DFT results

Task: estimate the r2SCAN+rVV10 result for Mn(NH3)Te (P21/m).
Answer: density 3.16 g/cm³ and cohesive energy 3.42 eV/atom

Q: What does DFT-r2SCAN give for CsKAs2O6 (C2)?
A: The energy of formation is -1.65 eV/atom.

Task: estimate the DFT-r2SCAN result for scheelite-type MoCaO4.
Answer: shear modulus 41 GPa and Young's modulus 105 GPa
As measured, it has a shear modulus of 39.84 GPa (293 K, Hill average from single-crystal elastic constants) and a Young's modulus of 103 GPa.

Q: What does DFT-HSE06 give for rhombohedral ordered MnBr1.5Cl1.5 (R3)?
A: The theoretical least direct gap is 1.03 eV.

Q: What does derived from G₀W₀@HSE06 give for hexagonal Sr2BN5 (P-6m2) (start: HSE06)?
A: The widening of HSE06's gap by G0W0 is 1.26 eV.

Task: estimate the DFT-r2SCAN result for trigonal Cu3CsS2 (P-3m1).
Answer: density 3.93 g/cm³, energy above competing phases -36 meV/atom and cohesive energy 3.67 eV/atom

Q: What does DFT-r2SCAN give for monoclinic FeLa3Sb6 (C2)?
A: The largest atomic moment is 2.89 μB, the magnetisation is 0.00 T, the size of the spin polarisation at Fermi level is 0.0 % and the lead of parallel spins over the best other order is -122.2 meV per magnetic atom.

Q: What does DFT-PBE give for Sr2CoO3Br (P4/nmm)?
A: The energy of formation is -2.03 eV/atom.

Q: What does DFT-HSE06 give for LaHfSbO6 (P312)?
A: The net moment is 0.00 μB/atom.

Task: estimate the r2SCAN+U result for SrAcMnFeO6 (P4/nmm).
Answer: largest atomic moment 3.81 μB, size of the spin polarisation at Fermi level 100 % and lead of parallel spins over the best other order 7 meV per magnetic atom

Task: estimate the DFT-PBE result for trigonal Co5Cu2Li2O10 (P-3m1) (compare: mixture).
Answer: volume in PBE 9.55 Å³ per atom, formation energy in PBE -1.136 eV per atom and largest moment on an atom in PBE 0.34 μB

Task: estimate the DFT-r2SCAN result for orthorhombic CrY2O6 (Ccce).
Answer: net moment 0.00 μB/atom

Q: What does DFT-r2SCAN give for orthorhombic Ir2GdB2 (Fddd)?
A: The density is 12.74 g/cm³, the cohesive energy is 6.95 eV/atom and the states at Fermi level is 0.44 per eV per atom.

Q: What does r2SCAN+U+rVV10 give for Li7V2O2Br9 (C2/m) (remark: the magnetic order is undecided)?
A: The largest atomic moment is 1.54 μB, the magnetisation is 0.12 T and the lead of parallel spins over the best other order is 0.0 meV per magnetic atom.

Task: estimate the DFT-HSE06 result for tetragonal AgCs2Cl4 (P4/mmm).
Answer: largest atomic moment 0.39 μB, magnetisation 0.00 T and lead of parallel spins over the best other order -4 meV per magnetic atom

Q: What does r2SCAN+rVV10 give for monoclinic ScFeRb2O4 (Pc)?
A: The spin polarisation of a current along its best direction is 0.0 %, the largest altermagnetic splitting is 0.00 eV, the mean altermagnetic splitting is 0.000 eV and the lead of the best altermagnetic order over the best other is -0.3 meV per magnetic atom.